First-principles data

tetragonal CaBa<sub>3</sub>Se<sub>4</sub> in P4/mmm by PET-OMAD-S+D3(BJ) (machine-learned potential) → volume 31.8 Å³ per atom
cubic Cu<sub>3</sub>Si in Pm-3m, in the Cu<sub>3</sub>Ge lattice by PBEsol+SOC → density of states within about 0.2 eV of the Fermi level 0.316 states/eV per atom, mean Fermi velocity 9.348 10⁵ m/s